First-principles data

We ran DFT (PBEsol) on the (100) surface of GaNiV4 [Cmmm] (5.9 Å thick) and found that its work function is 4.6 eV.

We ran HSE06 hybrid DFT on the (11-20) surface of Y2PTe [P63/mmc] (6.1 Å thick) and found that its work function is 3.2 eV.

When a film with its surfaces parallel to the (100) planes of BiIn2Sr (slab thickness of about 10 Å, indexed in the ordered cell, In atoms nearest the surface replaced with Tl) is calculated with r2SCAN meta-GGA, the work function is 2.9 eV.

We ran HSE06 hybrid DFT on the (110) surface of Al3Ni2Mn [P4/mmm] (4.0 Å thick) and found that its work function is 4.7 eV.

When the (100) surface of CuIrSr2O6 [I4/m] (5.3 Å thick) is calculated with DFT-LDA (remark: not the ground state; doubtful), the work function is 4.8 eV.

We ran DFT (PBEsol) on a film with its surfaces parallel to the (110) planes of Pd2Cr3 (about 8 Å thick, with tantalum in place of the outermost chromium) and found that its work function is 4.6 eV.

When the (001) surface of In2IrO6 [P42/mnm] (9.8 Å thick) is calculated with DFT (PBEsol) (remark: doubtful), the work function is 5.1 eV.

We ran r2SCAN meta-GGA on the (10-10) surface of AlNi5 [P-62m] (11.2 Å thick) and found that its work function is 4.3 eV.

When the (001) surface of W2Sc2C3 [C2/m] (10.3 Å thick) is calculated with DFT (PBEsol), the work function is 4.4 eV.

We ran r2SCAN meta-GGA on the (10-10) surface of Zn2AgAu2Sr [P-3m1] (15.4 Å thick) and found that its work function is 4.1 eV.

We ran DFT (PBEsol) on the (11-20) surface of Ni2CoRu [P-6m2] (5.1 Å thick) and found that its work function is 4.6 eV.

We ran r2SCAN meta-GGA on the (010) surface of PtZrGe [Pnma] (5.9 Å thick) and found that its work function is 4.4 eV.